At the r2SCAN+rVV10 level, Rb2KZn2F7 [I4/mmm] shows a net magnetic moment μ of 0.00 μB/atom.
At the r2SCAN level, LiCaSn$_4$ [No. 123] shows a net magnetic moment μ of 0.00 μB/atom.
At the r2SCAN level, Li$_4$P [No. 141] shows a net magnetic moment μ of 0.17 μB/atom.
At the r2SCAN level, CsCl-type YAu shows a net magnetic moment μ of 0.00 μB/atom.